r2SCAN meta-GGA gives Ti3Ni3Pt2 in Pmmm a Ti 3d PDOS per atom integrated over occupied states of 2.9, a band center ε_3d − E_F of occupied Ti states of -2.45 eV, a Ni 3d PDOS per atom integrated over occupied states of 8.8, a band center ε_3d − E_F of occupied Ni states of -2.20 eV, a Pt 5d PDOS per atom integrated over occupied states of 8.9 and a band center ε_5d − E_F of occupied Pt states of -4.50 eV.
r2SCAN meta-GGA predicts that Li5TcO6 in C2/m has a Tc 4d PDOS per atom integrated over occupied states of 4.2, a band center ε_4d − E_VBM of occupied Tc states of -4.85 eV, an O 2p PDOS per atom integrated over occupied states of 5.0 and a band center ε_2p − E_VBM of occupied O states of -1.94 eV.
r2SCAN meta-GGA gives AuGeTeO6 in C2/c an Au 5d PDOS per atom integrated over occupied states of 9.2, a band center ε_5d − E_VBM of occupied Au states of -2.70 eV, a Ge 4s PDOS per atom integrated over occupied states of 0.6, a band center ε_4s − E_VBM of occupied Ge states of -9.03 eV, a Ge 4p PDOS per atom integrated over occupied states of 0.9 and a band center ε_4p − E_VBM of occupied Ge states of -5.96 eV.
r2SCAN meta-GGA predicts that Lu5Pd2Sb in I4/mcm has a Lu 5d PDOS per atom integrated over occupied states of 2.1, a band center ε_5d − E_F of occupied Lu states of -2.20 eV, a Lu 4f PDOS per atom integrated over occupied states of 14, a band center ε_4f − E_F of occupied Lu states of -5.31 eV, a Pd 4d PDOS per atom integrated over occupied states of 9.2 and a band center ε_4d − E_F of occupied Pd states of -3.79 eV.
r2SCAN+rVV10 predicts that C9H8Br2O in P2_1/c has a Br 4p PDOS per atom integrated over occupied states of 5.1 and a band center ε_4p − E_VBM of occupied Br states of -2.00 eV.
r2SCAN meta-GGA gives YCuPb in P63mc a Pb 6p PDOS per atom integrated over occupied states of 3.3 and a band center ε_6p − E_F of occupied Pb states of -2.74 eV.
r2SCAN meta-GGA gives Ca2AuZn4Ge3 in P-4m2 a Ge 4p PDOS per atom integrated over occupied states of 4.0 and a band center ε_4p − E_F of occupied Ge states of -3.01 eV.
r2SCAN meta-GGA predicts that Sc2AuAl in Amm2 has a Sc 3d PDOS per atom integrated over occupied states of 1.8, a band center ε_3d − E_F of occupied Sc states of -1.71 eV, an Au 5d PDOS per atom integrated over occupied states of 9.5, a band center ε_5d − E_F of occupied Au states of -5.32 eV, an Al 3p PDOS per atom integrated over occupied states of 2.8 and a band center ε_3p − E_F of occupied Al states of -2.26 eV.
r2SCAN meta-GGA gives ZnGa4Bi in C2/m a Zn 3d PDOS per atom integrated over occupied states of 9.9, a band center ε_3d − E_F of occupied Zn states of -7.79 eV, a Ga 4s PDOS per atom integrated over occupied states of 1.2, a band center ε_4s − E_F of occupied Ga states of -6.02 eV, a Ga 4p PDOS per atom integrated over occupied states of 2.1 and a Bi 6s PDOS per atom integrated over occupied states of 1.8.
r2SCAN meta-GGA gives La2Au4ZnGe3 in P-4m2 a La 5d PDOS per atom integrated over occupied states of 2.2, a band center ε_5d − E_F of occupied La states of -2.60 eV, a La 4f PDOS per atom integrated over occupied states of 0.2, a band center ε_4f − E_F of occupied La states of -1.94 eV, an Au 5d PDOS per atom integrated over occupied states of 9.6 and a band center ε_5d − E_F of occupied Au states of -5.25 eV.
r2SCAN meta-GGA predicts that Au2Zn4Sn in P4_2/mnm has an Au 5d PDOS per atom integrated over occupied states of 9.7, a band center ε_5d − E_F of occupied Au states of -5.14 eV, a Zn 3d PDOS per atom integrated over occupied states of 10, a band center ε_3d − E_F of occupied Zn states of -7.61 eV, a Sn 5s PDOS per atom integrated over occupied states of 1.8 and a band center ε_5s − E_F of occupied Sn states of -6.71 eV.
r2SCAN+rVV10 predicts that gamma-ammonium fluosilicate has a N 2p PDOS per atom integrated over occupied states of 4.2, a band center ε_2p − E_VBM of occupied N states of -5.36 eV, a H 1s PDOS per atom integrated over occupied states of 0.4, a band center ε_1s − E_VBM of occupied H states of -5.42 eV, a Si 3p PDOS per atom integrated over occupied states of 0.6 and a band center ε_3p − E_VBM of occupied Si states of -3.69 eV.
r2SCAN+rVV10 predicts that NaLiSn2I6 in R3 has a Sn 5s PDOS per atom integrated over occupied states of 2.0, a band center ε_5s − E_VBM of occupied Sn states of -5.90 eV, a Sn 5p PDOS per atom integrated over occupied states of 1.7, an I 5p PDOS per atom integrated over occupied states of 5.4 and a band center ε_5p − E_VBM of occupied I states of -2.44 eV.
r2SCAN meta-GGA predicts that Mg2Ir5PtB2 in P4/mbm has an Ir 5d PDOS per atom integrated over occupied states of 8.1, a band center ε_5d − E_F of occupied Ir states of -3.35 eV, a Pt 5d PDOS per atom integrated over occupied states of 8.8, a band center ε_5d − E_F of occupied Pt states of -3.79 eV, a B 2p PDOS per atom integrated over occupied states of 2.6 and a band center ε_2p − E_F of occupied B states of -5.47 eV.
r2SCAN meta-GGA gives ordered Hf3In0.75Al0.25 in P4/mmm a Hf 5d PDOS per atom integrated over occupied states of 3.1, a band center ε_5d − E_F of occupied Hf states of -1.65 eV, an In 5s PDOS per atom integrated over occupied states of 1.0, a band center ε_5s − E_F of occupied In states of -6.60 eV, an In 5p PDOS per atom integrated over occupied states of 2.5 and a band center ε_5p − E_F of occupied In states of -2.78 eV.
r2SCAN+rVV10 predicts that K3TaPo4 in I-43m has a K 3p PDOS per atom integrated over occupied states of 6.0, a band center ε_3p − E_VBM of occupied K states of -14.20 eV, a Ta 5d PDOS per atom integrated over occupied states of 3.7, a band center ε_5d − E_VBM of occupied Ta states of -1.91 eV, a Po 6p PDOS per atom integrated over occupied states of 4.7 and a band center ε_6p − E_VBM of occupied Po states of -1.59 eV.
r2SCAN meta-GGA predicts that Zr6CoNi in I4/mmm has a Zr 4d PDOS per atom integrated over occupied states of 3.2, a band center ε_4d − E_F of occupied Zr states of -1.58 eV, a Co 3d PDOS per atom integrated over occupied states of 7.8, a band center ε_3d − E_F of occupied Co states of -2.33 eV, a Ni 3d PDOS per atom integrated over occupied states of 8.8 and a band center ε_3d − E_F of occupied Ni states of -2.25 eV.
r2SCAN+rVV10 gives Cs2Cd2SnTe4 in C2/m a Sn 5p PDOS per atom integrated over occupied states of 1.9, a Te 5s PDOS per atom integrated over occupied states of 1.9, a band center ε_5s − E_VBM of occupied Te states of -10.83 eV, a Te 5p PDOS per atom integrated over occupied states of 4.9 and a band center ε_5p − E_VBM of occupied Te states of -2.11 eV.
r2SCAN meta-GGA predicts that Cu3Ag in Pmma has a Cu 3d PDOS per atom integrated over occupied states of 9.8, a band center ε_3d − E_F of occupied Cu states of -2.83 eV, an Ag 4d PDOS per atom integrated over occupied states of 9.8 and a band center ε_4d − E_F of occupied Ag states of -5.33 eV.
r2SCAN+rVV10 predicts that C6H20N2O9Pt in P-1 has a N 2p PDOS per atom integrated over occupied states of 4.2, a band center ε_2p − E_VBM of occupied N states of -6.64 eV, a H 1s PDOS per atom integrated over occupied states of 0.5, a band center ε_1s − E_VBM of occupied H states of -6.51 eV, a Pt 5d PDOS per atom integrated over occupied states of 7.8 and a band center ε_5d − E_VBM of occupied Pt states of -3.59 eV.
r2SCAN meta-GGA gives Co4SnSe8 in F-43m a Co 3d PDOS per atom integrated over occupied states of 7.7, a band center ε_3d − E_VBM of occupied Co states of -1.34 eV, a Sn 5s PDOS per atom integrated over occupied states of 1.4, a band center ε_5s − E_VBM of occupied Sn states of -8.13 eV, a Sn 5p PDOS per atom integrated over occupied states of 2.0 and a Se 4p PDOS per atom integrated over occupied states of 4.4.
r2SCAN+U+rVV10 predicts that RbK2MnCl6 in P2_1/c has a Rb 4p PDOS per atom integrated over occupied states of 6.0, a band center ε_4p − E_VBM of occupied Rb states of -9.25 eV, a K 3p PDOS per atom integrated over occupied states of 6.0, a band center ε_3p − E_VBM of occupied K states of -11.81 eV, a Mn 3d PDOS per atom integrated over occupied states of 5.0 and a band center ε_3d − E_VBM of occupied Mn states of -3.77 eV.
r2SCAN+rVV10 gives FrCuPuTe3 in Cmcm a Cu 3d PDOS per atom integrated over occupied states of 9.8, a band center ε_3d − E_VBM of occupied Cu states of -2.11 eV, a Pu 6d PDOS per atom integrated over occupied states of 2.5, a Pu 5f PDOS per atom integrated over occupied states of 5.2, a band center ε_5f − E_VBM of occupied Pu states of -1.29 eV and a Te 5s PDOS per atom integrated over occupied states of 1.7.
r2SCAN+rVV10 gives K3CePu3Se8 in R-3m a K 3p PDOS per atom integrated over occupied states of 6.0, a band center ε_3p − E_F of occupied K states of -14.03 eV, a Ce 5d PDOS per atom integrated over occupied states of 1.9, a Ce 4f PDOS per atom integrated over occupied states of 1.0, a band center ε_4f − E_F of occupied Ce states of -0.66 eV and a Pu 6d PDOS per atom integrated over occupied states of 2.1.
r2SCAN meta-GGA predicts that Gd4Ni2Zn3 in P2/m has a Zn 3d PDOS per atom integrated over occupied states of 9.9 and a band center ε_3d − E_F of occupied Zn states of -7.23 eV.
r2SCAN meta-GGA predicts that ZrPd6Al5 in Cmmm has a Zr 4d PDOS per atom integrated over occupied states of 2.9, a band center ε_4d − E_F of occupied Zr states of -3.23 eV, a Pd 4d PDOS per atom integrated over occupied states of 9.3, a band center ε_4d − E_F of occupied Pd states of -4.07 eV, an Al 3p PDOS per atom integrated over occupied states of 2.2 and a band center ε_3p − E_F of occupied Al states of -4.01 eV.
r2SCAN+rVV10 gives rhombohedral stannous telluride a Sn 5s PDOS per atom integrated over occupied states of 1.9, a band center ε_5s − E_VBM of occupied Sn states of -6.61 eV, a Sn 5p PDOS per atom integrated over occupied states of 2.0, a Te 5s PDOS per atom integrated over occupied states of 1.8, a band center ε_5s − E_VBM of occupied Te states of -11.77 eV and a Te 5p PDOS per atom integrated over occupied states of 4.3.
r2SCAN meta-GGA predicts that LaPd2BiAs in P4/nmm has a Bi 6s PDOS per atom integrated over occupied states of 1.6, a band center ε_6s − E_F of occupied Bi states of -11.55 eV, a Bi 6p PDOS per atom integrated over occupied states of 3.4, a band center ε_6p − E_F of occupied Bi states of -3.25 eV, an As 4s PDOS per atom integrated over occupied states of 1.6 and a band center ε_4s − E_F of occupied As states of -11.40 eV.
r2SCAN meta-GGA predicts that RbGaH2AsO4F3 in C2/c has a Rb 4p PDOS per atom integrated over occupied states of 6.0, a band center ε_4p − E_VBM of occupied Rb states of -7.14 eV, a Ga 4s PDOS per atom integrated over occupied states of 0.4, a band center ε_4s − E_VBM of occupied Ga states of -5.66 eV, a Ga 4p PDOS per atom integrated over occupied states of 0.6 and a band center ε_4p − E_VBM of occupied Ga states of -3.69 eV.
r2SCAN+rVV10 predicts that Ba4AsOTe in Cmcm has an O 2p PDOS per atom integrated over occupied states of 5.3, a band center ε_2p − E_F of occupied O states of -4.41 eV, a Te 5s PDOS per atom integrated over occupied states of 1.8, a band center ε_5s − E_F of occupied Te states of -12.29 eV, a Te 5p PDOS per atom integrated over occupied states of 5.2 and a band center ε_5p − E_F of occupied Te states of -4.06 eV.
r2SCAN meta-GGA predicts that Mg2Pd5Si3 in Cmc2_1 has a Pd 4d PDOS per atom integrated over occupied states of 9.4, a band center ε_4d − E_F of occupied Pd states of -3.94 eV, a Si 3p PDOS per atom integrated over occupied states of 3.1 and a band center ε_3p − E_F of occupied Si states of -4.08 eV.
r2SCAN meta-GGA gives Y3FePd12 in P4/mmm an Y 4d PDOS per atom integrated over occupied states of 2.0, a band center ε_4d − E_F of occupied Y states of -2.79 eV, a Fe 3d PDOS per atom integrated over occupied states of 6.3, a band center ε_3d − E_F of occupied Fe states of -4.08 eV, a Pd 4d PDOS per atom integrated over occupied states of 9.3 and a band center ε_4d − E_F of occupied Pd states of -2.64 eV.